First-principles data

According to HSE06 hybrid DFT, K2Au2SeS (space group Pmc2_1, No. 26) (remark: doubtful: it includes the strain energy of another functional's geometry) has a ΔH_mix relative to KAuS (Pnma) and KAuSe (Pnma) of 0.285 meV atom⁻¹.

According to HSE12, K4Au4Se3S (space group Pm, No. 6) (remark: doubtful: it includes the strain energy of another functional's geometry) has a ΔH_mix relative to KAuS (Pnma) and KAuSe (Pnma) of -0.333 meV atom⁻¹.